Simulation summary

- MoPd₃ intermetallic [R3̄m, No. 166]: EAM (force field) (remark: without LO-TO splitting) highest optical phonon frequency at Γ 204 1/cm
- SnPbZnMgS₄ [P2/m, No. 10], -1.2% strain applied along the [010] axis: GGA-PBEsol (remark: without LO-TO splitting) highest optical phonon frequency at Γ 261 1/cm
- cesium hexafluoroosmate(V) [R3̄, No. 148], uniaxial [11̄00] strain of +3%, laterally clamped: PET-OMat-S (machine-learned potential) (remark: without LO-TO splitting) highest optical phonon frequency at Γ 621 1/cm
- Mg₅PdSn intermetallic [P4/mmm, No. 123]: SG4 (remark: without LO-TO splitting) highest optical phonon frequency at Γ 293 1/cm